Simulation summary

When the (11-20) surface of MnFe2Ni (P-6m2) (3.7 Å film) is calculated with DFT (r2SCAN), the magnetic moment is 2.73 μB per atom.
When a (100)-oriented surface of CeAgAs2 (P4/nmm) (slab thickness = 4.0 Å) is calculated with DFT (PBEsol), the magnetic moment is 0.16 μB per atom.
When Zr3VSe8 (R-3m) is calculated with rVV10, the magnetic moment is 0.09 μB per atom.
When a (11-20)-oriented surface of CoPdNi2 (P-6m2) (slab thickness = 6.4 Å) is calculated with DFT (PBEsol), the magnetic moment is 0.90 μB per atom.
We ran r²SCANh on Ba2UMnS4O2 (I4/mmm) and found that its magnetic moment is 0.50 μB per atom.
We ran DFT (r2SCAN) on Cs4CrSe4 (I-42m) and found that its magnetic moment is 0.22 μB per atom.
We ran DFT (PBEsol) on a (100)-oriented surface of NbNi8 (I4/mmm) (slab thickness = 3.7 Å) and found that its magnetic moment is 0.40 μB per atom.
We ran DFT (LDA) on a (110)-oriented surface of Mg3VRh4 (P4/mmm) (slab thickness = 8.6 Å) and found that its magnetic moment is 0.00 μB per atom.
When a (101)-oriented surface of tetragonal rutile vanadium dioxide (slab thickness = 7.2 Å) is calculated with DFT (PBEsol), the magnetic moment is 0.33 μB per atom.
When a (001)-oriented surface of VCr2 (I4/mmm) (slab thickness = 8.6 Å) is calculated with DFT (PBEsol), the magnetic moment is 0.63 μB per atom.
When MnRh3Ga2 (P-3m1) is calculated with DFT (r2SCAN), the magnetic moment is 0.77 μB per atom.
When a (0001)-oriented surface of Fe6ZrGe4 (R-3m) (slab thickness = 6.6 Å) is calculated with r²SCAN+rVV10 (remark: not the ground state), the magnetic moment is 1.55 μB per atom.
When the (100) surface of Mn2FeCo (I-4m2) (3.5 Å film) is calculated with hybrid DFT (HSE06), the magnetic moment is 3.34 μB per atom.
When a (100)-oriented surface of FeCo5Ni2 (I4/mmm) (slab thickness = 6.9 Å) is calculated with DFT (r2SCAN), the magnetic moment is 1.75 μB per atom.
We ran DFT (PBEsol) on ordered Re3Fe3Al1.5Ga0.5 (Fmm2) and found that its magnetic moment is 0.62 μB per atom.
We ran DFT (PBEsol) on the (10-10) surface of W2Fe3P (P63/mmc) (4.1 Å film) and found that its magnetic moment is 0.72 μB per atom.
We ran DFT (PBEsol) on SrMn2C2 (I4/mmm) (remark: doubtful: it relaxed to a cell whose proportions differ from the given one's by over 8%) and found that its magnetic moment is 0.34 μB per atom.
When Cu2Sb-type MnAlGe (P4/nmm) is calculated with DFT (r2SCAN), the magnetic moment is 0.74 μB per atom. Experimentally, it has a saturation moment per atom of 0.567 μB (Cu2Sb type).
When a (110)-oriented surface of ScHfCo2 (P4/mmm) (slab thickness = 8.8 Å) is calculated with hybrid DFT (HSE06), the magnetic moment is 0.31 μB per atom.
We ran WC on Rh2Ni3 (Immm) and found that its magnetic moment is 0.57 μB per atom.
We ran N12 on SnMoO4 (I41md) (remark: not the ground state) and found that its magnetic moment is 0.31 μB per atom.
We ran vdW-DF2 on a (100)-oriented surface of Mg4NiO5 (C2/m) (slab thickness = 8.6 Å) and found that its magnetic moment is 0.21 μB per atom.
When a (110)-oriented surface of Fe5Co2Pt2Ni (P4mm) (slab thickness = 3.8 Å) is calculated with DFT (PBEsol), the magnetic moment is 1.98 μB per atom.
We ran DFT (r2SCAN) on a (11-20)-oriented surface of Ir3Co4 (R-3m) (slab thickness = 6.6 Å) and found that its magnetic moment is 1.31 μB per atom.